Simulation summary

Formula, Space group, Method, Mean As–neighbor distance (7 nearest neighbors) [Å]
MgSbAs, "Cmc2₁, no. 36", r2SCAN meta-GGA, 3.028